crystal	functional	remark	Schottky barrier to the conduction band [eV]	Schottky barrier to the valence band [eV]
Os/InGaAs2 (110) Schottky junction	r2SCAN with HSE06 band edges	this method failed a lab check: a barrier's change between two contacts on one III–V crystal; this method failed a lab check: a barrier's change between two nitrides or other such compounds on Si or Ge	-0.568	1.09